Computed values

SrLa$_{4}$As$_{2}$Te (space group I4/mcm, tetragonal)
functional: GGA-PBE
ρ: 6.29 g cm⁻³
cohesive energy: 4.44 eV per atom
density of states at the Fermi energy: 1.07 per eV per atom

Ba$_{2}$CdTe$_{2}$Cl$_{2}$ (space group P-4m2, tetragonal)
functional: HSE
computed band gap: 2.21 eV

Co$_{2}$Cr$_{3}$MoO$_{8}$ (space group R-3m, rhombohedral)
functional: r²SCAN
highest magnetic moment on any atom: 2.41 Bohr magnetons
magnetic polarization J: 0.00 T
E(lowest non-FM order) − E(FM): -137 meV per magnetic atom

SrCa$_{3}$FeO$_{5}$ (space group P2/m, monoclinic)
functional: r²SCAN+U
computed band gap: 2.90 eV

NaPbTiRuO$_{6}$ (space group Cm, monoclinic)
functional: r²SCAN+rVV10
highest magnetic moment on any atom: 1.39 Bohr magnetons
magnetic polarization J: 0.00 T
E(lowest non-FM order) − E(FM): -116.1 meV per magnetic atom

BaTc$_{2}$Sb$_{2}$ (space group I4/mmm, tetragonal)
functional: r²SCAN+rVV10
remark: the magnetic order is undecided
total magnetic moment per atom: 0.00 μB per atom

ScMnNiSb$_{2}$ (space group I2$_{1}$2$_{1}$2$_{1}$, orthorhombic)
functional: r²SCAN
volume: 20.9 Å3/atom

titanium mononitride (TiN) (space group P6$_{3}$/mmc, hexagonal)
functional: GGA-PBE
E$_{form}$: -1.48 eV per atom
experiment: TiN (cubic, Fm-3m): formation enthalpy -338.1 kJ/mol (298 K)

Na$_{2}$NiF$_{5}$ (space group C2/c, monoclinic)
functional: r²SCAN+U
highest magnetic moment on any atom: 0.91 Bohr magnetons
magnetic polarization J: 0.00 T
E(lowest non-FM order) − E(FM): -25 meV per magnetic atom

Be$_{4}$PO$_{2}$N$_{3}$ (space group Cmc2$_{1}$, orthorhombic)
functional: r²SCAN
volume: 7.4 Å3/atom

Li$_{4}$NF (space group R-3m, rhombohedral)
functional: HSE
computed direct gap E$_{g}$^dir: 1.94 eV
ρ: 1.70 g cm⁻³
ΔE vs. competing phases: 92 meV per atom

potassium hexachlorotantalate(V) (KTaCl$_{6}$) (space group P4/n, tetragonal)
functional: r²SCAN+rVV10
volume: 28.7 Å3/atom

HgPtF6 (space group R-3, rhombohedral)
functional: r²SCAN with spin-orbit coupling
electronic band gap E$_{g}$ at the r²SCAN+SOC level: 2.13 eV

Co$_{4}$H (space group I4/mmm, tetragonal)
functional: r²SCAN
volume: 9.1 Å3/atom

Si$_{2}$H$_{4}$O(OH)Cl (space group P2$_{1}$, monoclinic)
functional: r²SCAN+rVV10
computed band gap: 6.40 eV

Be5Al (space group F-43m)
functional: r²SCAN
ρ: 2.16 g cm⁻³
ΔE vs. competing phases: 85 meV per atom
cohesive energy: 3.68 eV per atom
density of states at the Fermi energy: 0.19 per eV per atom